{"formula": "rhombohedral YGaAl2O6", "sg": "#155", "case": "R32 ordering, 0% unlike pairs", "xc": "DFT-LDA", "remark": "doubtful: it includes the strain energy of another functional's geometry", "ΔE relative to the R32 ordered structure (100% unlike pairs) [meV/atom]": -62.60}